Calculated properties

At the r2SCAN meta-GGA level, ordered PdSn0.5Si0.5 in P2_1/m, #11 shows an electronic density of states at the Fermi level N(EF) of 0.30 per eV per atom.